DFT results

FeF4 (C2/c) (temperature: 300) was studied in DFT-HSE06, where its proportion of heat-carrying phonon scattering due to 4-phonon interactions at 300 K (Peierls-Boltzmann equation, HSE06 hybrid functional) equals 36.8 % and its mean free path above which phonons carry half of the heat at 300 K (Boltzmann transport, HSE06) equals 3.1 nm. Within DFT-HSE06, nickel(II) bromate (No. 205) (temperature: 300) is found to have a proportion of heat-carrying phonon scattering due to 4-phonon interactions at 300 K (Peierls-Boltzmann equation, HSE06 hybrid functional) of 24.0 % and a mean free path above which phonons carry half of the heat at 300 K (Boltzmann transport, HSE06) of 19.9 nm. Within DFT-HSE06, Ag$_{2}$V$_{2}$Te$_{3}$ (No. 194) (temperature: 300) is found to have a proportion of heat-carrying phonon scattering due to 4-phonon interactions at 300 K (Peierls-Boltzmann equation, HSE06 hybrid functional) of 11.6 % and a mean free path above which phonons carry half of the heat at 300 K (Boltzmann transport, HSE06) of 29.2 nm. Within DFT-HSE06, Mg$_{3}$VO$_{4}$ (No. 65) (temperature: 300, grain: 20) is found to have a proportion of heat-carrying phonon scattering due to 4-phonon interactions at 300 K (Peierls-Boltzmann equation, HSE06 hybrid functional) of 7.0 % and a mean free path above which phonons carry half of the heat at 300 K (Boltzmann transport, HSE06) of 56.0 nm.